Q: What does rev-vdW-DF2 give for the reaction Rh(Cp)* + H* → Rh* + CpH* on Rh(111) (remark: this method puts whole depositions too far uphill)?
A: The ΔE_r (each adsorbed species calculated separately) is 0.70 eV.